| Formula | Space group | Theory | Remark | Maximum zone-center phonon frequency (no LO-TO splitting) [cm-1] |
|---|---|---|---|---|
| SrAg2Si2 | I4/mmm, #139 | GGA-PBEsol | without LO-TO splitting | 407 |